Simulation summary

Crystal, Symmetry, Case, Method, Remark, "Eb of interstitial Br to the vacancy (no ZPE, Eb > 0 for attraction) [eV]", "Energy released when the vacancy captures an interstitial Br atom (positive if exothermic, with r²SCAN zero-point correction) [eV]"
Al2Au, "Fm-3m, no. 225", "bromine trapped by the aluminum vacancy, Br next to 4 Au and 6 Al", RPBE on rescaled r2SCAN geometries, "not checked against measurements; the lowest interstitial has a host atom off its site, which may take a high barrier to reach; in the undisturbed crystal it would dissolve less, bind to vacancies much more strongly and perhaps move faster", 2.27, 2.27